{"formula": "low-density amorphous InGaZnO4 (5.53 g/cm³)", "case": "O atom (bonded to 3 In and 1 Ga at 2.05 to 2.21 Å), defect-free, quenched sample 2", "xc": "HSE06 on r²SCAN geometries", "remark": "such values missed their lab check; a learned potential made the glass", "¹⁷O NMR quadrupolar coupling parameter C_Q [MHz]": -2.09}